Simulation summary

An O atom (bonded to 2 Ga and 1 Zn; to 2 Ga and 2 Zn without the defect; 3.72 Å from the defect) at an O vacancy (charge +2; the missing O was bonded to 2 Ga and 1 Zn; nearest metals Zn at 2.4 Å, Ga at 2.5 Å, Ga at 2.8 Å, Ga at 2.9 Å and Zn at 3.3 Å) in non-crystalline Ga-Zn oxide of metal composition Ga:Zn = 2:1 was studied in HSE06 on r2SCAN geometries (remark: such values missed their lab check; a learned potential made the glass; the sign means little, as η is near 1), where its C_Q(¹⁷O) equals -6.61 MHz.
A Ga atom (bonded to 4 O; 3.65 Å from the defect) at an O vacancy holding two H (charge 0; as two H on metals; the missing O was bonded to 2 Ga and 1 Zn; nearest metals Ga at 1.7 Å, Ga at 2.9 Å, Ga at 3.1 Å, Zn at 3.6 Å and Ga at 3.7 Å) in amorphous Ga-Zn oxide (Ga:Zn = 1:1) was studied in r2SCAN meta-GGA (remark: such values missed their lab check; a learned potential made the glass; includes a lasting rearrangement of the glass), where its nuclear quadrupole coupling constant C_Q of ⁷¹Ga equals -14.4 MHz and its EFG tensor asymmetry equals 0.40.
Within HSE06 hybrid DFT, a substitutional Se impurity paired with a substitutional In impurity in diamond cubic Si (charge 0, spin 1/2, about C3v symmetry, nucleus: Si with 4 Si at 2.36 Å, 3.71 Å from the atom with the most spin, mean of 6 alike) (remark: probably depends on the cell's size) is found to have a Voronoi spin population of the atom of 0.014 electrons, an integrated s spin density inside the atomic PAW sphere of 0.002 electrons, a spin-up minus spin-down p occupation in the atom's PAW sphere of 0.001 electrons and an atomic d spin population ρ_d (PAW sphere) of 0.001 electrons.
Ge migration by the interstitial mechanism in Ni3Si (Pm-3m) was studied in r2SCAN meta-GGA, where its net Bader charge of the Ge atom in the transition state equals -0.05 e, its magnetic moment of Ge at the transition state equals 0 μB, its transition-state relaxation volume equals 24.5 Å3, its closest Ge-Ni contact in the saddle-point configuration equals 2.10 Å and its closest Ge-Si contact in the saddle-point configuration equals 2.34 Å.